Compound	Space group	Functional	Result
Ca3 Sc2 Sn3(10-12)	P63/mcm, hexagonal	r²SCAN	work function 3.40 eV
Mo2 Nb2 O11	P21/c, monoclinic	r²SCAN	formation energy -2.45 eV per atom